{"formula": "PtS2", "case": "2D slab, both in-plane lattice constants changed by +1%", "xc": "DFT-HSE06", "E_vac − E_VBM [eV]": 7.00}
{"formula": "CuGaW2O8", "sg": "P2", "case": "ε_biax = +1.5% in the (001) plane", "xc": "DFT-PBEsol", "a-axis length [Å]": 4.667, "unit-cell parameter b [Å]": 5.719, "unit-cell edge length c [Å]": 4.864, "volumetric mass density [g/cm³]": 8.045, "nearest-neighbor distance averaged over all atoms [Å]": 1.884, "shortest center-to-vertex distance in the W coordination polyhedron [Å]": 1.815}